Computed values

formula  case  theory  remark  Eel(INT1, adduct) − Eel(separated reactants) [kJ/mol]  electronic energy at the second saddle point (forming Si···O bond) with the separated reactants taken as zero [kJ/mol]  electronic energy of the second reaction intermediate (adduct) measured from the reactants at infinite separation [kJ/mol]  E(TS3) − E(separated reactants) for the step with 2 H transfers [kJ/mol]  ΔE_elec of the adduct intermediate Int3 vs. separated reactants [kJ/mol]  ΔEel(TS4, H transfer) vs. separated reactants [kJ/mol]
the aqueous cleavage of the Si-N bond of SiF3-N(SiH3)2 (a cluster model of silicon nitride) by HF  6 further explicit waters, etchant at 1 mol/L, associative path  ωB97M-V/SMD//B3LYP-D4  this method missed its lab check  -88.5  -63.8  -81.0  -59.9  -116.7  -102.9